Within r2SCAN+rVV10, the band of the bend of OH bonded to Hf and Si (mixed with the Si-O stretch of O bonded to Hf and Si; 2 modes per cell) at the reacting site after the step O-HfCl3* + MeNH2 → O-HfCl2(NHMe)* + HCl (earlier: HfCl4 binds at O-H and loses Cl as HCl) on hydroxylated α-cristobalite SiO2(101) (single silanols, 4.9 OH/nm²) (lateral cell size 1.6 nm²) (remark: not checked against measurements; the product may have lower forms) is found to have a per-cell infrared absorption intensity for light polarized normal to the surface of 390 km/mol.

The band of the antisymmetric Si-Cl stretch of Cl bonded to Si (one mode per cell) at the reacting site after the step SiCl2(g) → SiCl2* (at neighbouring atoms of two dimers in one row (bare Ge and bare Ge)) on pristine Si(001)(2×1) (lateral cell size 2.4 nm²) was studied in GGA-PBEsol (remark: not checked against measurements; the product may have lower forms; rough, from few k-points), where its IIR per cell (in-plane, x + y) equals 51 km/mol.

Within r2SCAN+rVV10, the band of the Mo-Cl stretch of Cl bonded to Mo (mixed with the Hf-O stretch of O bonded to Hf and Mo; Hf-O stretch of OH bonded to two Hf; 2 modes per cell) at the reacting site after the step O-H* + MoO2Cl2 → O-MoO2Cl* + HCl on (-111) facet of monoclinic HfO2 hydroxylated to 2.3 terminal and 2.3 bridging OH sites per nm² (lateral cell size 1.3 nm²) (remark: not checked against measurements; the product may have lower forms; less sure, as it couples to atoms that were held) is found to have a per-cell infrared absorption intensity for light polarized normal to the surface of 110 km/mol.

The band of the antisymmetric N-H stretch of weakly hydrogen-bonded NH2 bonded to Hf and Si (the lower in wavenumber of 2 such; one mode per cell) at the reacting site after the step N-H* + N-HfCl3* → (N)2HfCl2* + HCl (earlier: HfCl4 binds at N-H and loses Cl as HCl) on β-Si3N4(0001) with 6.0 NH2 and 6.0 NH per nm² (1.5 nm² cell) was studied in GGA-PBEsol (remark: not checked against measurements; another conformer than in r2SCAN+rVV10; the product may have lower forms; rough, from few k-points), where its IIR per cell (in-plane, x + y) equals 28 km/mol.

The band of the symmetric Mo-C stretch of CH bonded to two C and Mo (one mode per cell) at the reacting site after the step aniline → NHPh* + H* (aniline dissociates at a bond to H) on bare (110)-oriented Mo (lateral cell size 1.1 nm²) was studied in GGA-PBEsol (remark: not checked against measurements; the product may have lower forms), where its per-cell infrared absorption intensity for light polarized normal to the surface equals 0.5 km/mol.

The band of the symmetric Ir-O stretch of O bonded to two Ir and Ru (one mode per cell) at the reacting site after the step RuCp2 → Ru(C5H5)* + C5H5* on Ir(111), with a quarter layer of O in fcc hollows (2×2) (1.0 nm² cell) was studied in rev-vdW-DF2 (remark: not checked against measurements; the product may have lower forms), where its per-cell infrared absorption intensity for light polarized normal to the surface equals 0.1 km/mol.

The band of the bend of OH bonded to Ga and In (one mode per cell) at the reacting site after the step O-H* + O-HfCl3* → (O)2HfCl2* + HCl (earlier: HfCl4 binds at O-H and loses Cl as HCl) on amorphous InGaZnO4 slab bearing 6.9 OH per square nanometer of surface (lateral cell size 1.2 nm²) was studied in rev-vdW-DF2 (remark: not checked against measurements; one small patch, and a learned potential made the glass; the product may have lower forms), where its per-cell infrared absorption intensity for light polarized normal to the surface equals 27 km/mol.

The band of the Si-H stretch of SiH bonded to three Ru (one mode per cell) at the reacting site before the step SiH2* → SiH* + H* (earlier: SiH4 dissociates at its bond to H, then the fragment gives H to the face) on bare (0001)-oriented Ru (lateral cell size 1.0 nm²) was studied in rev-vdW-DF2 (remark: not checked against measurements; one H had left the Si atom beforehand, which the equation doesn't show), where its per-cell infrared absorption intensity for light polarized normal to the surface equals 39 km/mol.